Calculated properties

Task: estimate the DFT (LDA) result for Br2HfN2Ti [P2/m, #10] (remark: doubtful: it includes the strain energy of another functional's geometry).
Answer: energy of mixing from TiNBr and HfNBr in the R-3m structure 18.12 meV/atom